First-principles data

compound & case & functional & shortest O–Ir bond length between adsorbate and surface [Å] & length of the O–H bond in the adsorbed state [Å] \\
\hline
H2O on the (111) surface of iridium precovered with 2.9 PF3 species per nm² & 1.03 nm² cell & rev-vdW-DF2 & 2.30 & 0.98 \\